Calculated properties

a-Si3N4 with 4.3 NH2/nm² and 4.3 NH/nm², reaction N-H* + Hf(OiPr)4 → N-Hf(OiPr)3* + iPrOH (Hf(OiPr)4 = tetraisopropoxohafnium) at a full inhibitor layer of acetylacetone (enol) (bound by Hacac + NH2* → C5H7O2* + NH3; 3.4 per nm²), less one molecule per cell,, in-plane cell area 1.16 nm² by rev-vdW-DF2//r²SCAN+rVV10 (remark: not checked against measurements; crowded by its periodic images; from a constrained structure, not a true saddle; its edge-sharing tetrahedra may be unusually reactive; one patch of a glass that a learned potential made; the slab has a lower form) -> activation barrier (from the adsorbed state) 2.99 eV